Computed values

1. CoNi₃Cu₄ (space group Fmm2): PBEsol formation energy 0.10 eV atom⁻¹
2. ScGeSe₃ (space group Cmc2₁): rVV10 formation energy -0.90 eV atom⁻¹
3. VPt4S3Se7 (space group Cm): r2SCAN (remark: doubtful: it includes the strain energy of another functional's geometry) formation energy -0.50 eV atom⁻¹
4. V₂CuGa (space group P2₁/m): HSE06 formation energy -0.16 eV atom⁻¹
5. Cu₂ZrSTe₂ (space group C2/m): LDA (remark: doubtful: it includes the strain energy of another functional's geometry) formation energy -0.65 eV atom⁻¹
6. TaWCr₂ (space group P4/mmm): PBEsol formation energy -0.02 eV atom⁻¹
7. MnCu₄In (space group P6₃mc): r2SCAN formation energy -0.07 eV atom⁻¹
8. Sc₅ZrRh₄ (space group P4/mmm): r2SCAN+SOC (remark: doubtful: it includes the strain energy of another functional's geometry) formation energy -0.85 eV atom⁻¹